Simulation summary

Within PBEsol, hexagonal Ga$_{2}$Rb$_{2}$SiGe (P-6m2, hexagonal) is found to have a lowest optical phonon at the zone centre (negative if imaginary) of 43.04 cm⁻¹.

Within PBEsol, YTaSb (P4/nmm) is found to have a lowest optical phonon at the zone centre (negative if imaginary) of 90.52 cm⁻¹, a resistivity from phonons at 300 K (in the basal plane) of 16.35 μΩ cm, a resistivity from phonons at 300 K (along c) of 32.43 μΩ cm, an electron-phonon coupling constant λ of 0.215 and an electrons' mean free path at 300 K of 10.26 nm.

monoclinic ZnCdMg$_{4}$O$_{6}$ (P2/m, monoclinic) was studied in PET-MAD-S 1.6 (machine-learned potential), where its lowest optical phonon at the zone centre (negative if imaginary) equals 117.8 cm⁻¹, its mean lattice thermal conductivity at 300 K equals 4.801 W/(m K) and its mean lattice thermal conductivity at 300 K with a single isotope of each element equals 4.863 W/(m K).

Within r²SCAN, AgPS (Pnma) (+2.4% biaxial strain in the (001) plane, other dimensions held) is found to have a lowest optical phonon at the zone centre (negative if imaginary) of 23.69 cm⁻¹.

Mo3Ge2Si4 (C222) was studied in PBEsol, where its lowest optical phonon at the zone centre (negative if imaginary) equals 149.2 cm⁻¹.

MnInGaTe4 (I-4) was studied in r²SCAN (remark: not the ground state), where its lowest optical phonon at the zone centre (negative if imaginary) equals 52.34 cm⁻¹.

rhombohedral Zn$_{4}$S$_{3}$Te (R3m, rhombohedral) (under uniaxial strain of -4.5% in the [0001] direction, other dimensions fixed) was studied in Stillinger-Weber (force field), where its lowest optical phonon at the zone centre (negative if imaginary) equals 60.24 cm⁻¹.

Within SOGGA, tetragonal BSi$_{2}$As (I-42d, tetragonal) ((001) biaxial strain, ε = +1.5%) is found to have a lowest optical phonon at the zone centre (negative if imaginary) of 139.7 cm⁻¹.

trigonal Cd$_{3}$Se$_{2}$Te (P3m1, trigonal) ((0001) biaxial strain, ε = +3%) was studied in SevenNet-0 (machine-learned potential), where its lowest optical phonon at the zone centre (negative if imaginary) equals 18.85 cm⁻¹.

rhombohedral ScSbNi$_{2}$O$_{6}$ (R3, rhombohedral) (under biaxial strain of -1.5% in the (11-20) plane, other dimensions fixed) was studied in HSE06 (remark: not the ground state), where its lowest optical phonon at the zone centre (negative if imaginary) equals 186.2 cm⁻¹.

hexagonal ZrSiO$_{4}$ (P6$_{3}$mc, hexagonal) was studied in PBEsol, where its lowest optical phonon at the zone centre (negative if imaginary) equals 18.19 cm⁻¹.

rhombohedral Zn$_{2}$Cd$_{2}$CaTe$_{5}$ (R3m, rhombohedral) (uniaxial strain ε = -1.5% along [0001]) was studied in r²SCAN, where its lowest optical phonon at the zone centre (negative if imaginary) equals 10.04 cm⁻¹.

Within BEEF-vdW, Cd3STe2 (Imm2) is found to have a lowest optical phonon at the zone centre (negative if imaginary) of 38.97 cm⁻¹.

rhombohedral Cu$_{2}$TeBr$_{6}$ (R-3, rhombohedral) (under uniaxial strain of +2.4% in the [1-100] direction, other dimensions fixed) was studied in rVV10, where its lowest optical phonon at the zone centre (negative if imaginary) equals 41.11 cm⁻¹.

AuAg3 (I4/mmm) (-3% biaxial strain in the (001) plane) was studied in r²SCAN, where its lowest optical phonon at the zone centre (negative if imaginary) equals 85.91 cm⁻¹.

Within HSE06, D022 Al$_{3}$V (I4/mmm, tetragonal) (applied [100]–[001] shear of +4.5%) is found to have a lowest optical phonon at the zone centre (negative if imaginary) of 223.9 cm⁻¹.